First-principles data

We ran r2SCAN+rVV10 on wz-AlN:Ca,Hf with 4.17% Ca and 4.17% Hf as percentages of all cation sites (single-domain, fully relaxed Al₄₄Ca₂Hf₂N₄₈ supercell, one special quasi-random structure) (remark: not checked against measurements) and found that its elastic stiffness constant C11 is 366 GPa, its elastic stiffness constant C12 is 141 GPa, its elastic stiffness constant C13 is 116 GPa, its elastic stiffness constant C33 is 327 GPa and its elastic stiffness constant C44 is 111 GPa.
When ZrO₂ (Pca2₁) ((001) film, +2% biaxial strain, single domain, axis 1 = long axis, axis 3 ∥ P (fluorite reference)) is calculated with LDA (remark: not checked against measurements), the elastic stiffness constant C11 is 315 GPa, the elastic stiffness constant C22 is 372 GPa, the elastic stiffness constant C33 is 338 GPa, the elastic stiffness constant C23 is 114 GPa, the elastic stiffness constant C13 is 95 GPa and the elastic stiffness constant C12 is 108 GPa.
We ran r2SCAN on Al₀.₇₅Sc₀.₂₅N (wurtzite), Si content 6.25% of cation sites, compensating cation vacancies 2.08% of cation sites (single-domain, fully relaxed Al₃₂Sc₁₂Si₃N₄₈ supercell, one special quasi-random structure) (remark: not checked against measurements) and found that its elastic stiffness constant C11 is 323 GPa, its elastic stiffness constant C12 is 141 GPa, its elastic stiffness constant C13 is 116 GPa, its elastic stiffness constant C33 is 244 GPa and its elastic stiffness constant C44 is 101 GPa.
When polar orthorhombic (Pca21) Hf0.5Zr0.5O2 with S on 6.25% of the anion sites (zero stress, single Hf₁₆Zr₁₆O₆₀S₄ SQS, single domain, axis 1 ∥ long axis, axis 3 ∥ P (fluorite reference)) is calculated with HSE06 (remark: not checked against measurements), the elastic stiffness constant C11 is 364 GPa, the elastic stiffness constant C22 is 363 GPa, the elastic stiffness constant C33 is 326 GPa, the elastic stiffness constant C23 is 124 GPa, the elastic stiffness constant C13 is 102 GPa and the elastic stiffness constant C12 is 146 GPa.
When polar orthorhombic (Pca21) Hf0.5Zr0.5O2 with Si on 6.25% of the cation sites ((001) film at -3% biaxial strain, one quasi-random Hf15Zr15Si2O64 cell, single domain, axis 1 the long one and 3 along the polarization as counted from fluorite) is calculated with r2SCAN+rVV10 (remark: not checked against measurements), the elastic stiffness constant C11 is 456 GPa, the elastic stiffness constant C22 is 377 GPa, the elastic stiffness constant C33 is 371 GPa, the elastic stiffness constant C23 is 157 GPa, the elastic stiffness constant C13 is 138 GPa and the elastic stiffness constant C12 is 206 GPa.
When wz-AlN:Li,Hf with 8.33% Li and 16.7% Hf as percentages of all cation sites (single-domain, fully relaxed Al₃₆Hf₈Li₄N₄₈ supercell, one special quasi-random structure) is calculated with r2SCAN+rVV10 (remark: not checked against measurements), the elastic stiffness constant C11 is 313 GPa, the elastic stiffness constant C12 is 130 GPa, the elastic stiffness constant C13 is 120 GPa, the elastic stiffness constant C33 is 234 GPa and the elastic stiffness constant C44 is 97 GPa.
When AlN (wurtzite), Zr content 6.25% of cation sites, compensating cation vacancies 2.08% of cation sites (film orientation (0001), -1% biaxial strain, single quasi-random Al₄₄Zr₃N₄₈ supercell, mono-domain) is calculated with r2SCAN (remark: not checked against measurements), the elastic stiffness constant C11 is 384 GPa, the elastic stiffness constant C12 is 154 GPa, the elastic stiffness constant C13 is 112 GPa, the elastic stiffness constant C33 is 338 GPa and the elastic stiffness constant C44 is 110 GPa.
When wurtzite GaN with Y on 16.7% of the cation sites ((0001) film at 0% biaxial strain, one quasi-random Ga40Y8N48 cell, single domain) is calculated with r2SCAN+rVV10 (remark: not checked against measurements), the elastic stiffness constant C11 is 288 GPa, the elastic stiffness constant C12 is 135 GPa, the elastic stiffness constant C13 is 115 GPa, the elastic stiffness constant C33 is 283 GPa and the elastic stiffness constant C44 is 76 GPa.